Cl6 Pd1 S2 [P-1] by DFT-HSE06 → calculated energy gap 2.87 eV
Co4 Pd1 [I4/mmm], -0.75% (100) biaxial strain by DFT-PBEsol → mean density of states in a window of roughly ±0.2 eV centred on EF 1.059 states/eV per atom, spin polarization ratio near the Fermi energy -70.31 %, maximum site-projected spin moment 1.805 μB, energy relative to the unstrained structure 1.590 meV atom⁻¹, direction-averaged in-plane stress σip (positive for tension) -3.242 GPa
Al3 Cd1 La4 [C2/m] by OFR2 → mean density of states in a window of roughly ±0.2 eV centred on EF 0.614 states/eV per atom
Al1 Co1 Ni1 Ti1 [P42/mmc] by DFT-HSE06 → mean density of states in a window of roughly ±0.4 eV centred on EF 0.522 states/eV per atom